First-principles data

Calculations on calcite-type GaBO₃ (under biaxial strain of -1.5% in the (0001) plane) with PBE (remark: doubtful) yield an orientationally averaged effective hole mass (harmonic average) of 1.803 m_0 and an energy relative to the unstrained structure of 6.354 meV atom⁻¹. Calculations on moissanite-6H (SiC) with PBE+D3(BJ) yield an energy difference ΔE with respect to the P63/mmc phase of -615.8 meV atom⁻¹.